Calculations on an ordered monolayer of the carboxylic acid C13H26O2 (R-COOH → RCOO* + ½ H2, R = dodecyl) on unmodified ruthenium (0001) (3.97 molecules per nm², 1 per cell) with optB88-vdW on rev-vdW-DF2 geometries (remark: not checked against measurements) yield a reaction energy per molecule relative to the uncoated surface and gas-phase molecules (negative = favorable) of -2.72 eV.